With r²SCAN+rVV10, we obtain for an orthorhombic lanthanum ferrite (100)/orthorhombic perovskite sodium magnesium fluoride (001) stack a work of separation of 1.83 J/m², a shortest distance across of 2.01 Å and an interface dipole of 0.286 eV.

With r²SCAN+rVV10, we obtain for Sn(100) on ThO2(110) (fluorite structure) a spacing of 2.75 Å.

Calculations on an orthorhombic antimony trisulfide (100)/cubic rubidium iodide (100) stack with r²SCAN+rVV10 yield a work of separation of 0.203 J/m², a shortest distance across of 3.48 Å and an interface dipole of 0.384 eV.

With r²SCAN+rVV10, we obtain for a hexagonal tungsten carbide (101̄0)/hexagonal NbAu₂(112̄0) stack a work of separation of 4.04 J/m², a shortest distance across of 1.99 Å and a contact potential of 0.328 eV.

With r²SCAN+rVV10 with HSE06 band edges, we obtain for a cubic cobalt monosilicide (100) contact to cubic lithium bromide (100) (remark: this method failed a lab check: a barrier's change between two metals on one substrate) an electron barrier of 2.59 eV and a hole barrier of 3.54 eV.

Calculations on a cubic ScPt(110)/C-type dysprosium oxide (110) stack with r²SCAN+rVV10 yield a shortest distance across of 1.97 Å and an interface dipole of 1.90 eV.

Calculations on GaSb/In0.75Al0.25As0.875Sb0.125 on GaSb(001) with HSE06 + spin-orbit coupling yield an electron barrier from the first layer into the second of -0.590 eV, a hole barrier from the first layer into the second of 0.518 eV, a calculated first layer's gap of 0.589 eV and a calculated second layer's gap of 0.517 eV.

Calculations on a face-centered cubic silver(100)/tetragonal Rb₂CaH₄(001) stack with r²SCAN+rVV10 (remark: this method failed a lab check: work of separation) yield a work of separation of 0.455 J/m².

With r²SCAN+rVV10, we obtain for a tetragonal mercuric iodide (001)/hexagonal cadmium sulfide (112̄0) stack a work of separation of 0.173 J/m², a shortest distance across of 3.48 Å and an interface dipole of -0.229 eV.

With r²SCAN+rVV10, we obtain for a hexagonal aluminum nitride (112̄0)/monoclinic ScAl₃N₄(010) [wurtzite (11-20)] stack a work of separation of 4.63 J/m², a shortest distance across of 1.87 Å and an interface dipole of 0.891 eV.

With r²SCAN+rVV10, we obtain for a hexagonal tungsten diboride (0001)/hexagonal magnesium(0001) stack, fit 3 a work of separation of 3.42 J/m², a shortest distance across of 2.95 Å and a contact potential of 0.990 eV.

With r²SCAN+rVV10, we obtain for a monoclinic molybdenum dioxide (100)/hexagonal tungsten carbide (112̄0) stack a work of separation of 3.11 J/m², a shortest distance across of 1.96 Å and a contact potential of -0.438 eV.

Calculations on AuCo on an a-Al₂O₃ substrate with DFT-r2SCAN (remark: a learned potential made the glass; this method failed a lab check: effective work function on HfO₂) yield an effective work function of 4.78 eV.

With r²SCAN+rVV10, we obtain for an ilmenite-type calcium stannate (101̄4)/cubic silicon(100) stack, fit 2 a work of separation of 1.87 J/m², a shortest distance across of 1.64 Å and an interface dipole of -1.17 eV.

With r²SCAN+rVV10 with HSE06 band edges, we obtain for orthorhombic beryllium silicon nitride (120) covered by orthorhombic germanium selenide (100) a valence offset (film less substrate) of 2.48 eV and a conduction offset (film less substrate) of -2.69 eV.

With r²SCAN+rVV10 with HSE06 band edges, we obtain for SnO on MoSi2N4 (remark: this method failed a lab check: barrier for holes) a hole barrier from the lower sheet into the upper of 0.0803 eV.

With r²SCAN+rVV10 with HSE06 band edges, we obtain for monolayer germanium selenide contacted by platinum(111) (remark: the sheet didn't stay whole; this method failed a lab check: a barrier's change between two contacts, against spectra) an electron barrier of 1.16 eV and a hole barrier of 0.714 eV.

With r²SCAN+rVV10, we obtain for Fm-3m CoSi2(110) on F-43m SiGe(110) a shortest distance across of 2.30 Å and an interface dipole of 0.0808 eV.

With r²SCAN+rVV10, we obtain for P6/mmm VB2(10-11) on P6322 CaTa4O11(10-12) a shortest distance across of 1.42 Å.

Calculations on an A15 Nb₃Te(110)/chalcopyrite silver indium telluride (110) stack with r²SCAN+rVV10 (remark: this method failed a lab check: work of separation) yield a work of separation of 2.69 J/m².

With DFT-r2SCAN, we obtain for N2 Ta1 Y1 (010) in Pnma, orthorhombic a surface energy of 2.13 J/m2.

Calculations on tetragonal strontium orthotitanate (001) covered by tetragonal Ba₂ZrO₄(001) with r²SCAN+rVV10 with HSE06 band edges yield a valence offset (film less substrate) of -0.176 eV and a conduction offset (film less substrate) of 0.900 eV.

Calculations on Cc BiScO3(010) on F-43m GaAs(110) with r²SCAN+rVV10 with HSE06 band edges yield a valence offset (film less substrate) of -1.93 eV and a conduction offset (film less substrate) of 0.355 eV.

With r²SCAN+rVV10 with HSE06 band edges, we obtain for P-3m1 SiTe2(0001) on C2/m In2Ge2O7(110), fit 3 (remark: this method failed a lab check: a barrier's change between two metals on one substrate) an electron barrier of 0.492 eV and a hole barrier of 3.39 eV.

Calculations on a cubic LuPd(110)/silica(110) (I4̄2d) stack with r²SCAN+rVV10 yield a shortest distance across of 2.02 Å.

Calculations on Al₃Tc on an a-ZrO₂ substrate with DFT-r2SCAN (remark: a learned potential made the glass; this method failed a lab check: effective work function on HfO₂) yield an effective work function of 3.67 eV.

Calculations on cubic barium stannate (100) covered by CsCl-type thallium chloride (110) with r²SCAN+rVV10 with HSE06 band edges yield a valence offset (film less substrate) of 1.04 eV and a conduction offset (film less substrate) of 0.724 eV.

Calculations on I4/mcm Nb5Ge3(110) on Pca21 ZrO2(110) with r²SCAN+rVV10 yield a shortest distance across of 2.01 Å and an interface dipole of 1.36 eV.

Calculations on calcium on an a-HfSiO₄ substrate with DFT-r2SCAN (remark: a learned potential made the glass) yield a work function of the parted electrode of 2.74 eV.

With r²SCAN+rVV10, we obtain for a rhombohedral PdCoO₂(011̄5)/titanium disilicide (010) (Fddd) stack a work of separation of 3.54 J/m², a shortest distance across of 1.70 Å and a contact potential of -0.0523 eV.

With r²SCAN+rVV10, we obtain for I4/mcm CoSn2(101) on P63mc AlN(11-20), fit 4 a shortest distance across of 2.02 Å and an interface dipole of 0.688 eV.

Calculations on cubic silicon(110) covered by hexagonal CaIn₂P₂(0001), fit 4 with r²SCAN+rVV10 with HSE06 band edges yield a valence offset (film less substrate) of 0.577 eV and a conduction offset (film less substrate) of 0.603 eV.